Simulation summary

adsorbate-free Si(001)-(2x1), band of the torsion of SiH2 bonded to Si (mixed with the motion of the slab's own bonds; the lower in wavenumber of 2 such; one mode per cell) at the reacting site after the step Si2H6(g) → Si2H5* + H* (at the two atoms of one dimer (bare Si and bare Ge)), computational cell 2.4 nm² in area by rev-vdW-DF2 (remark: not checked against measurements; the product may have lower forms; less sure, as it couples to atoms that were held) -> infrared intensity I_⊥ (per cell, field perpendicular to the surface plane) 0.1 km/mol
α-cristobalite SiO2(101) with 4.9 single silanols per nm², band of the antisymmetric Ru-C stretch of CH bonded to two C and Ru (mixed with the skeletal bend at CH bonded to two C and Ru; one mode per cell) at the reacting site after the step O-H* + Ru(EtCp)(dmpd) → O-Ru(EtCp)* + Hdmpd (dmpd = 2,4-dimethylpentadienyl), 1.6 nm² cell by PBEsol (remark: not checked against measurements; the product may have lower forms; rough, from few k-points) -> I_IR per cell (in-plane, x + y) 1.2 km/mol